RPBE//rev-vdW-DF2 run on CH3OH(a) → CH3(a) + OH(a) on Mo(110) precovered with 1.8 × 10¹⁴ CH2CHCHCH2/cm², slab cell with a surface area of 1.12 nm² (remark: the layer has a lower arrangement that the search missed) finished: intrinsic activation energy of the surface step, from the adsorbed reactant = 1.00 eV, reverse barrier referenced to the products adsorbed separately = 2.54 eV, coverage-induced shift of the transition-state energy from its clean-surface value, both relative to the gas phase = -0.02 eV
optB88-vdW//rev-vdW-DF2 run on decomposition of SiIN(CH3)2* into SiN(CH3)2* and I* over the Mo/Si-terminated (110) facet of MoSi2 in its tetragonal phase (remark: the same calculation in rev-vdW-DF2 missed its lab check; an adsorbate has partly split; the saddle has no imaginary mode on a rigid slab) finished: intrinsic activation energy of the surface step, from the adsorbed reactant = 0.13 eV
rev-vdW-DF2 run on the reaction Co(CH3CH(CH3)NC(CH2)NCH(CH3)CH3)* → Co* + CH3CH(CH3)NC(CH2)NCH(CH3)CH3* on Co/Si-terminated CoSi2(110) (remark: this method missed its lab check; the saddle has no imaginary mode on a rigid slab; the barrier may be too low, as DFT didn't follow the whole path) finished: intrinsic activation energy of the surface step, from the adsorbed reactant = 0.87 eV
optB88-vdW//rev-vdW-DF2 run on reaction HI* → H* + I* on Ru(0001) precovered with 1.3 hfac per nm², 1.59 nm² cell, hfac: hexafluoroacetylacetonate (remark: the same calculation in rev-vdW-DF2 missed its lab check on clean surfaces' barriers; the saddle is mainly another motion than the bond's breaking) finished: intrinsic activation energy of the surface step, from the adsorbed reactant = 0.09 eV, reverse barrier referenced to the products adsorbed separately = 2.21 eV
r2SCAN+rVV10//rev-vdW-DF2 run on reaction Ir(acac)(CO)2* → Ir(CO)2* + acac* on Ir(111) precovered with 5.0 C2H5 per nm², 1.61 nm² cell, acac: acetylacetonate (remark: the same calculation in rev-vdW-DF2 missed its lab check on clean surfaces' barriers; DFT didn't follow the whole path) finished: intrinsic activation energy of the surface step, from the adsorbed reactant = 3.06 eV, transition-state level on the energy profile, with the gas-phase reactant as zero = 1.03 eV, coverage-induced shift of the transition-state energy from its clean-surface value, both relative to the gas phase = 3.42 eV
r2SCAN+rVV10//rev-vdW-DF2 run on Al(C2H5)2Cl* → Al(C2H5)2* + Cl* on θ-CuAl2(101) (Al/Cu-terminated) (remark: the same calculation in rev-vdW-DF2 missed its lab check; the top lies below the separated reactants or products) finished: intrinsic activation energy of the surface step, from the adsorbed reactant = 0.09 eV, transition-state level on the energy profile, with the gas-phase reactant as zero = -1.58 eV
rev-vdW-DF2 run on the reaction SiH2Cl2* → SiHCl2* + H* on Ni-terminated δ-Ni2Si(100) (axes b < a < c) precovered with 2.9 CH2CHCH2 per nm², 1.05 nm² cell (remark: this method missed its lab check on clean surfaces' barriers; the layer rearranges into a higher form than its reference, and a lower one may exist) finished: intrinsic activation energy of the surface step, from the adsorbed reactant = 0.02 eV, reverse barrier referenced to the products adsorbed separately = 0.11 eV, transition-state level on the energy profile, with the gas-phase reactant as zero = -1.27 eV, coverage-induced shift of the transition-state energy from its clean-surface value, both relative to the gas phase = 0.52 eV
RPBE//rev-vdW-DF2 run on the reaction SiH3N(CH3)2* → N(CH3)2* + SiH3* on Ru/Si-terminated CsCl-type RuSi(110) precovered with 14.4 Si per nm², 0.97 nm² cell (remark: the reactant is unbound in this method, so this means little) finished: intrinsic activation energy of the surface step, from the adsorbed reactant = 0.64 eV
RPBE//rev-vdW-DF2 run on dissociation of adsorbed cyclo[CCH2CH2CHCHCH2CH2CH] into cyclo[CCH2CH2CHCHCH2CHCH]* and H* on Rh(100) finished: intrinsic activation energy of the surface step, from the adsorbed reactant = 0.19 eV
r2SCAN+rVV10//rev-vdW-DF2 run on dissociation step Al(N(CH3)2)3F(ad) → Al(N(CH3)2)3(ad) + F(ad) on the Al/Ru-terminated RuAl(110) slab (remark: the same calculation in rev-vdW-DF2 missed its lab check; a much lower path may exist; the slab's lower magnetic state isn't used) finished: intrinsic activation energy of the surface step, from the adsorbed reactant = 1.23 eV
rev-vdW-DF2 run on reaction Si3H8* → SiH3SiH2* + SiH3* on Ni/Si-terminated NiSi(111) precovered with 6.9 Cl per nm², slab cell with a surface area of 1.16 nm² (remark: this method missed its lab check on clean surfaces' barriers; an adsorbed state may be short-lived) finished: intrinsic activation energy of the surface step, from the adsorbed reactant = 1.93 eV
optB88-vdW//rev-vdW-DF2 run on reaction Hf(CH3O)(MeCp)2* → Hf(CH3O)(MeCp)* + (MeCp)* on Si-terminated HfSi(210) (axes b < c < a) (remark: the same calculation in rev-vdW-DF2 missed its lab check; DFT didn't follow the whole path) finished: intrinsic activation energy of the surface step, from the adsorbed reactant = 0.69 eV
rev-vdW-DF2 run on reaction Al(iPr-amd)(CH3)* → Al(iPr-amd)* + CH3* on Al-terminated Ni2Al3(10-11), iPr-amd: N,N'-diisopropylacetamidinate (remark: this method missed its lab check; a much lower path may exist) finished: intrinsic activation energy of the surface step, from the adsorbed reactant = 1.16 eV
r2SCAN+rVV10//rev-vdW-DF2 run on *CHNH2 → *NH2 + *CH on the Al-terminated (100) facet of NiAl (remark: the same calculation in rev-vdW-DF2 missed its lab check) finished: intrinsic activation energy of the surface step, from the adsorbed reactant = 0.94 eV